Within LAK on r2SCAN geometries, an O atom (bonded to 3 Ga; 3.04 Å from the defect) at an O vacancy (charge 0; the missing O was bonded to 2 In and 2 Ga; nearest metals Ga at 1.5 Å, In at 1.8 Å, In at 2.2 Å, Ga at 2.5 Å and Ga at 3.7 Å) in amorphous oxide of In and Ga in the atomic ratio 1:2 (remark: such values missed their lab check; a learned potential made the glass) is found to have a quadrupole coupling C_Q of ¹⁷O of 5.02 MHz.
Within HSE06, the point defect Ir(Al) in wurtzite aluminium nitride (space group P6_3mc) (spin magnetic moments of 3 and 2 μB in charge states -1 and -2, respectively) (remark: such energies were too low in their lab check) is found to have a vertical emission energy if radiative (electron capture at charge -1) of 0.40 eV, a vertical photoionization energy (electron release from charge -2) of 2.29 eV, a vertical emission energy if radiative (hole capture at charge -2) of 3.31 eV and a vertical photoionization energy (hole release from charge -1) of 5.20 eV.
the aqueous cleavage of the Si-N bond of Si(OPO(OH)2)(OH)2-NHSiH3 (a cluster model of nitride in phosphoric acid) by two HF (3 extra explicit H2O, [preassociated etchant] = 1 M, associative mechanism) was studied in ωB97M-V/C-PCM//B3LYP-D4 (remark: this method missed its lab check; the change with temperature is unreliable; ωB97M-V's Si-N barriers are far below those from measured etch rates), where its log10 of the Eyring rate per bond in s⁻¹ (80 °C, 1 mol/L of preassociated etchant) equals 6.2.
A neutral Te atom on Si's site in clean Si(001)-2x1, Ge top layer (cell cross-section 2.36 nm² parallel to the surface) was studied in rev-vdW-DF2//r2SCAN+rVV10 (remark: r2SCAN+rVV10 missed its lab check; may include the trapping of the dopant's carrier), where its segregation energy from the ninth atomic layer to the second atomic layer (negative if favourable) equals -1.76 eV, its segregation energy from the ninth atomic layer to the third atomic layer (between the dimer rows) (negative if favourable) equals -0.64 eV, its segregation energy from the ninth atomic layer to the fourth atomic layer (between the dimer rows) (negative if favourable) equals -0.53 eV and its segregation energy from the ninth atomic layer to the sixth atomic layer (negative if favourable) equals -0.21 eV.
Within DD-PBE0 on HSE06 geometries, the (Zr(Si) + Ga(Si)) complex in α-quartz silicon(IV) oxide (charge 0, spin 1/2, about C1 symmetry, nucleus: Ga with 4 O at 1.75 to 1.93 Å, part of the defect, 1.93 Å from the atom with the most spin) (remark: HSE06, which gave the structure, may spread the hole too far) is found to have a quadrupole coupling eQVzz/h of ⁶⁹Ga of 61.5 MHz and a net spin on the atom (in its Voronoi cell) of -0.009 electrons.
Within r2SCAN with HSE06 band edges, the point defect Mn(i) in wurtzite indium mononitride (Mn chemical potential of -1.12 eV relative to its elemental reference) (remark: an unsure finite-size correction; a lower state may be missing; the defect may not keep this charge in a larger cell; not checked against measurements) is found to have a formation energy with Fermi level at valence band top (charge +4) of 0.63 eV.
An ordered monolayer of the carboxylic acid C13H26O2 (R-COOH → RCOO* + ½ H2, R = dodecyl) on unfunctionalized NiAl(110) (areal density 4.33 nm⁻², 1-molecule supercell) was studied in rev-vdW-DF2 (remark: this kind of calculation missed its lab check; such tilts were far too large), where its tilt of the tails from the surface normal equals 40 degrees.
substitutional H at the Ru site 4.2 Å below the Ru/Si-terminated (110) surface of CsCl-type RuSi (H at the side of the vacancy, vacancy formation included) was studied in BEEF-vdW on rescaled rev-vdW-DF2 geometries (remark: the same calculation in rev-vdW-DF2 missed its lab check on pure metals), where its substitution energy (H taken from gaseous ½ H2, Ru returned to solid Ru) equals 3.13 eV.
Within G0W0@ωB97X-D3(BJ)//ωB97X-D3(BJ), gaseous WO2Cl2 (name: dichlorodioxotungsten) (remark: not checked against measurements) is found to have a binding energy of occupied level 1 (counted from the highest, with levels of like energy grouped) of 12.0 eV, a binding energy of occupied level 2 (counted from the highest, with levels of like energy grouped) of 12.5 eV, a binding energy of occupied level 3 (counted from the highest, with levels of like energy grouped) of 12.9 eV, a binding energy of occupied level 4 (counted from the highest, with levels of like energy grouped) of 13.0 eV, a binding energy of occupied level 5 (counted from the highest, with levels of like energy grouped) of 13.4 eV and a binding energy of occupied level 6 (counted from the highest, with levels of like energy grouped) of 14.3 eV.
Within HSE06, the point defect Ni(Hf) in tetragonal hafnium(IV) oxide (remark: less sure for a partly filled d or f shell; a charge may not be stable; the host's gap may be too narrow; this method missed its lab check) is found to have a transition level above valence band (+5/+4) of 1.54 eV, a transition level below conduction band (+5/+4) of 4.80 eV, a transition level above valence band (+4/+3) of 1.59 eV and a transition level below conduction band (+4/+3) of 4.74 eV.
Within harmonic transition-state theory on RPBE//rev-vdW-DF2, decomposition of adsorbed Ir(CH2CH)(C2H4) to adsorbed Ir(C2H4) and adsorbed CH2CH on the Ir(100) surface is found to have a log10 of the forward rate constant in s⁻¹ (200 °C) of 9.4, a log10 of the forward rate constant in s⁻¹ (300 °C) of 9.9, a log10 of the forward rate constant in s⁻¹ (400 °C) of 10.3 and a log10 of the backward rate constant in s⁻¹ (300 °C, per site at unit coverages) of 7.8.
Within PBEsol + Landauer transport, Mg at the Σ19 symmetric tilt GB in fcc Al with boundary plane (331) and tilt axis [1-10] (solute in place of Al, solute density per area 2.88 nm⁻²) (remark: the same calculation in r2SCAN missed its lab check on pure metals' clean boundaries; may not be converged) is found to have a specific resistance added to the clean boundary's of 0.062 fΩ m², a specific resistance of 0.401 fΩ m², a mean electron reflection probability of 36.9 % and a Landauer conductance per area of 0.9206 ×10¹⁵ S/m².
Within r2SCAN, a Ga atom (bonded to 4 O; to 6 O without the defect; 2.98 Å from the defect) at interstitial H (charge -1; as H on metal; nearest metals In at 1.7 Å, In at 2.1 Å, In at 2.9 Å, Ga at 3.0 Å and In at 3.6 Å) in amorphous oxide of In and Ga in the atomic ratio 3:1 (remark: not checked against measurements; a learned potential made the glass; usually not the lowest form at this charge; includes a lasting rearrangement of the glass; without the cell's charged background, about 0.2 eV higher per unit of positive charge; with the core hole its sign may differ) is found to have an initial-state Ga 1s binding-energy shift (relative to its element's mean in the defect-free film) of 0.00 eV and an initial-state Ga 1s binding-energy shift (relative to the same atom without the defect) of 0.29 eV.
Within LC-ωPBE-D3(BJ)/SMD//B3LYP-D4, hydrolysis of the Si–O bond in the SiO2 cluster model Si(OSiH3)(OH)2-OSiH3 by H2O in aqueous solution (associative route in pure H₂O, 6 explicit waters in addition to the reactants) (remark: this method missed its lab check; the change with temperature is unreliable) is found to have a log10 of the Eyring rate per bond in s⁻¹ (80 °C, in pure water) of 0.1 and a log10 of the Eyring rate per bond in s⁻¹ (160 °C, in pure water) of 0.4.
The band of the symmetric C-H stretch of CH3 bonded to Si (3 modes per cell) at the reacting site after the step SiMe3(NMe2) → SiMe3* + NMe2* on β-Ga2O3(010) with no adsorbed species (cell covering 1.4 square nanometres) was studied in r2SCAN+rVV10 (remark: such values missed their lab check in r2SCAN+rVV10; the product may have lower forms), where its harmonic wavenumber of the band's lowest mode equals 2964 cm-1 and its harmonic wavenumber of the band's highest mode equals 3017 cm-1.
the bimolecular gas-phase insertion step SiF2 + RuOF4 → RuO(SiF3)F3 was studied in PW6B95-D3(BJ)//ωB97X-D3(BJ) (remark: the same calculation in ωB97M-V missed its lab check on transition metals' reaction enthalpies; a species has a lower, rearranged form), where its reaction enthalpy at 298 K equals -351.5 kJ/mol.